Simulation summary

With DFT-r2SCAN, we obtain for an O atom (bonded to 3 In and 1 Ga; 3.70 Å from the defect) at interstitial H (charge -1; as H on metal; nearest metals In at 1.9 Å, In at 1.9 Å, In at 2.5 Å, In at 2.8 Å and Zn at 3.3 Å) in amorphous In-Ga-Zn-O (In:Ga:Zn = 5:1:3) (remark: not checked against measurements; a learned potential made the glass; usually not the lowest form at this charge; without the cell's charged background, about 0.2 eV higher per unit of positive charge; with the core hole its sign may differ) an initial-state O 1s core-level shift (CLS) from the mean O binding energy in the defect-free film of 0.25 eV and an O 1s binding energy shift in the initial-state approximation, relative to the same atom without the defect of -0.12 eV.

Calculations on a single Al adatom at a B-type step on Al(111) with In in every other edge site with transition-state theory on r²SCAN+rVV10 (remark: this method missed its lab check on barriers; the adatom is metastable, as it's lower once it enters or rearranges the surface; the added element's arrangement is assumed; only a scale, as the barrier is under 3 kT) yield a hop frequency per pathway on the terrace at 100 °C of 2.1e+11 s⁻¹, a hop frequency per pathway on the terrace at 250 °C of 4.4e+11 s⁻¹ and a hop frequency per pathway on the terrace at 400 °C of 6.6e+11 s⁻¹.

Calculations on the vacancy–B complex (Va_O–B_Si) in sinoite (Si2N2O) (charge 0, spin 1/2, about C1 symmetry, nucleus: Si with 3 N at 1.73 to 1.74 Å, with the most spin) with DFT-HSE06 (remark: the isotropic part lacks core polarization) yield an eigenvalue of A(²⁹Si) closest to zero of -809 MHz, a median-magnitude eigenvalue of A(²⁹Si) of -810 MHz and a ²⁹Si A-tensor eigenvalue of greatest magnitude of -984 MHz.

With DFT-r2SCAN, we obtain for interstitial F in amorphous In-Ga oxide (In:Ga = 1:1) (charge -1, as a fluoride ion, with F bonded to Ga at 1.99 Å, Ga at 2.07 Å) (remark: a learned potential made the glass) a highest defect-mode frequency in the harmonic, fixed-host approximation of 374 cm^-1 and a Bader charge of that F of -0.81 e.

With rev-vdW-DF2, we obtain for the reaction Ir(CH2CCH2)(CO)3* → Ir(CO)3* + CH2CCH2* on Si-terminated IrSi(011) (axes b < a < c) (remark: this method puts whole depositions too far uphill) a ΔE_rxn (species adsorbed separately) of -0.14 eV.

With unimolecular rate theory on ωB97M(2)//PBE0-D3(BJ), we obtain for gaseous cyclo[CH(SiCl3)CHCHCHCH] (10 Pa diluted in 100 Pa N2) (remark: the same calculation in ωB97M-V missed its lab check on main-group rates; faster routes may be missing) a log10 of the upper limit to the total single-step unimolecular decomposition rate in s⁻¹ at 100 °C of -25.7, a log10 of the upper limit to the total single-step unimolecular decomposition rate in s⁻¹ at 200 °C of -16.0, a log10 of the upper limit to the total single-step unimolecular decomposition rate in s⁻¹ at 300 °C of -9.7, a log10 of the upper limit to the total single-step unimolecular decomposition rate in s⁻¹ at 400 °C of -5.3 and a temperature where the upper bound to the summed rate of one-step unimolecular decomposition pathways equals 0.01 s⁻¹ of 505 °C.

Calculations on monoclinic (P21/c) Hf0.25Zr0.75O2 with uncompensated vacancies on 4.69% of the O sites (stress-free, one quasi-random Zr24Hf8O61 cell) with DFT-PBEsol (remark: not checked against measurements) yield a calculated E_gap (counting any defect levels) of 0.67 eV.

With r²SCAN-D4//PBE0-D3(BJ), we obtain for the gas-phase reaction Ta(NEtMe)5 + H2S → Ta(NEtMe)4(SH) + HNEtMe (remark: not checked against measurements) a 298 K reaction enthalpy of -40.4 kJ/mol.

Calculations on the reaction OH* + AcOH → OAc* + H2O (AcOH = acetic acid) on methyl-functionalized amorphous SiO2 (model of SiOCH) with 2.8 Si-CH3/nm² and 1.4 OH/nm² (supercell area of 1.45 nm²) with ωB97M-V//r²SCAN+rVV10 (remark: r2SCAN+rVV10 missed its lab check on barriers; a lower, reacted state exists; one patch of a glass that a learned potential made; the slab may have a lower form) yield a transition-state energy relative to the adsorbed state of 0.94 eV.

With HSE06 on r²SCAN geometries, we obtain for a Ga atom (bonded to 4 O; to 5 O without the defect; 3.97 Å from the defect) at an O vacancy holding one H (charge +1; as H on metal; the missing O was bonded to 1 In, 2 Ga and 1 Zn; nearest metals Ga at 1.8 Å, Ga at 2.1 Å, In at 2.2 Å, Zn at 2.4 Å and Zn at 3.6 Å) in amorphous In-Ga-Zn-O (In:Ga:Zn = 1:2:1) (remark: such values missed their lab check; a learned potential made the glass) a C_Q (e²qQ/h) of ⁷¹Ga of -16.3 MHz.

With DFT-r2SCAN, we obtain for As on N's site next to interstitial F in wurtzite GaN (P63mc) (charge -1) (remark: such values missed their lab check) an initial-state shift in N 1s core-electron binding energy (ΔCEBE) from its perfect-crystal value, for a single atom 2.0 Å from the defect center of -0.78 eV, a N 1s ΔBE (initial state, defective minus perfect crystal, 2-atom average at 2.1 Å from the defect center) of -0.83 eV and a N 1s ΔBE (initial state, defective minus perfect crystal, 3-atom average at 3.8 Å from the defect center) of -0.75 eV.

Calculations on polar orthorhombic (Pca21) Hf0.5Zr0.5O2 ((001) film under -3% biaxial strain, one quasirandom Hf16Zr16O64 supercell, lowest of the unconstrained polarization-reversal paths found, 32 f.u. reversed) with HSE06 on r²SCAN+rVV10 geometries (remark: not checked against measurements; the path passes a structure below both polar states) yield an energy barrier for polarization reversal of 28.7 meV per formula unit.